DFT-PBE gives Ni2SSe in P-6m2 a formation energy from the elements of -0.24 eV atom⁻¹.
DFT-PBEsol predicts that RuFe2Co2Ni in I4mm has a formation energy from the elements of 0.07 eV atom⁻¹.
DFT (r2SCAN) predicts that SnGeSe4 in #14 (remark: doubtful: it includes the strain energy of another functional's geometry) has a formation energy from the elements of -0.12 eV atom⁻¹.
PBE+D3(BJ) gives GaTlSeTe in #156 a formation energy from the elements of -0.22 eV atom⁻¹.
DFT-PBE gives InAlNa2Si4O12 in #5 a formation energy from the elements of -2.56 eV atom⁻¹.
DFT (LDA) predicts that SnPbCaSrO6 in #8 (remark: doubtful: it includes the strain energy of another functional's geometry) has a formation energy from the elements of -2.29 eV atom⁻¹.
DFT (LDA) predicts that a sheet of Sn2S3Se in Pm (1 layer) (remark: doubtful: it includes the strain energy of another functional's geometry) has a formation energy from the elements of -0.42 eV atom⁻¹.
SevenNet-l3i5 (machine-learned potential) predicts that a sheet of CeTe3 in #63 (number of layers: 1) (remark: doubtful: it includes the strain energy of another functional's geometry) has a formation energy from the elements of -0.99 eV atom⁻¹.
DFT-PBE gives MgCdZn4O6 in Cm a formation energy from the elements of -1.54 eV atom⁻¹.
DFT-PBEsol predicts that ZrTi2HfO8 in #89 has a formation energy from the elements of -3.30 eV atom⁻¹.
DFT (r2SCAN) predicts that KAu4SnGe in Ima2 (remark: doubtful: it includes the strain energy of another functional's geometry) has a formation energy from the elements of -0.15 eV atom⁻¹.
PET-OMAD-S (machine-learned potential) gives a sheet of WTaS4 in #8 (number of layers: 1) (remark: doubtful: it includes the strain energy of another functional's geometry) a formation energy from the elements of -1.01 eV atom⁻¹.
DFT-PBE predicts that Nb3TaC2N2 in #6 (remark: doubtful: it includes the strain energy of another functional's geometry) has a formation energy from the elements of -0.72 eV atom⁻¹.
PET-OMat-S+D3(BJ) (machine-learned potential) predicts that InGa3Te2Se2 in P3m1 has a formation energy from the elements of -0.40 eV atom⁻¹.
DFT-PBEsol predicts that IrNiSi2 in #31 has a formation energy from the elements of -0.69 eV atom⁻¹.
AM05 gives Ta2WMo2 in C2/m (remark: doubtful: it includes the strain energy of another functional's geometry) a formation energy from the elements of -0.10 eV atom⁻¹.